r2SCAN+rVV10 gives Ni₄NbV₃ (I4/mmm, #139) a calculated E_gap of 0.00 eV.

HSE12s predicts that InSbNAs (R3m) (on the lattice of InGaNAs) has a calculated E_gap of 0.00 eV.

HSE gives ordered CdS₀.₆Se₀.₄ (R-3m, #166) (remark: doubtful) a calculated E_gap of 0.70 eV.

rVV10+SOC predicts that MgTlAsCl₆ (P312, #149) (on the lattice of MgTlSbCl6) (remark: doubtful: it relaxed to a cell whose proportions differ from the given one's by over 8%) has a calculated E_gap of 2.84 eV.

GLLB-SC gives Zr₃Pt₄Sb₄ (I-42m, #121) a calculated E_gap of 1.39 eV.

r²SCAN gives CuGa₅O₈ (F-43m, #216) a calculated E_gap of 0.00 eV.

HSE predicts that Ba₂IrAgC (P4/mmm, #123) has a calculated E_gap of 0.00 eV.

LDA predicts that Ba₂AgAuO₄ (C2/m, #12) has a calculated E_gap of 0.62 eV.

WC gives CaMg₃Se₄ (Cm, #8) (-3.6% uniaxial strain along [010]) a calculated E_gap of 2.33 eV.

GGA-PBEsol gives TiMo₄AlC₂ (P-6m2, #187) a calculated E_gap of 0.00 eV.

HSE gives Al₂In₃P₄Sb (R3m, #160) a calculated E_gap of 0.26 eV.

GGA-PBEsol gives TlK₂InCl₄ (P2/m, #10) a calculated E_gap of 2.88 eV.